r²SCAN predicts that Ba4Fe3HfO12 (No. 204) has a magnetization M of 0.60 Bohr magnetons per atom.

r²SCAN predicts that Rb2MoO4 (No. 114) has a magnetization M of 0.00 Bohr magnetons per atom.

r²SCAN+U gives CeZrF7 (No. 4) (remark: the magnetic order is undecided) a magnetization M of 0.11 Bohr magnetons per atom.

r²SCAN gives Bi2ThO4Cl2 (No. 139) a magnetization M of 0.00 Bohr magnetons per atom.

GGA-PBE predicts that LiCuAl2S4 (No. 82) has a magnetization M of 0.00 Bohr magnetons per atom.

r²SCAN predicts that Be(BF4)F (No. 62) has a magnetization M of 0.00 Bohr magnetons per atom.

HSE predicts that Li2BaHfSi2O8 (P312) has a magnetization M of 0.00 Bohr magnetons per atom.

GGA-PBE predicts that Sr2OI2 (Ibam) has a magnetization M of 0.00 Bohr magnetons per atom.

r²SCAN+rVV10 predicts that MnUOTe (No. 129) has a magnetization M of 0.25 Bohr magnetons per atom.

r²SCAN gives Lu6Cu2Sn (No. 71) a magnetization M of 0.00 Bohr magnetons per atom.

HSEsol predicts that Cs2NaInP2 (Ibam) has a magnetization M of 0.00 Bohr magnetons per atom.

r²SCAN gives CeRhAs (P63mc) a magnetization M of 0.00 Bohr magnetons per atom.

r²SCAN+U predicts that MgNi2F9 (No. 1) (remark: the magnetic order is undecided) has a magnetization M of 0.08 Bohr magnetons per atom.

r²SCAN predicts that K2MnVF6 (No. 225) has a magnetization M of 0.20 Bohr magnetons per atom.

optB86b-vdW predicts that alpha-BiB3O6 has a magnetization M of 0.00 Bohr magnetons per atom.

r²SCAN+U predicts that CeMgF6 (No. 148) has a magnetization M of 0.00 Bohr magnetons per atom.